DFT results

Mg2Be3S4Se in Imm2 was studied in hybrid DFT (HSE06), where its cell volume per atom equals 17.9 Å³/atom.

Within MACE-MPA-0 (machine-learned potential), Lu6Bi2O in Fm-3m is found to have a cell volume per atom of 23.5 Å³/atom.